DFT results

AsCd2Cl in P3m1, no. 156; PBE+D3(BJ); theoretical density 4.766 g/cc; average distance from each atom to its closest neighbor 2.620 Å; a 4.462 Å; lattice constant c 6.774 Å; average Cl-site bond length (3 nearest neighbors) 2.792 Å
AsAuBrIn in P3m1, no. 156, in the unit cell of AuInAsI; PBE+D3(BJ); calculated VBM–CBM gap 0.00 eV
Au2GeMgS4 in I-42m, no. 121; MACE-MPA-0 (machine-learned potential); average volume per atom 22.6 Å3/atom
Ge2Si5C5 in P3m1; GFN1-xTB (tight binding) (remark: doubtful: it relaxed to a cell whose proportions differ from the given one's by over 8%; without LO-TO splitting); highest-frequency Γ mode without LO–TO splitting 994 cm^-1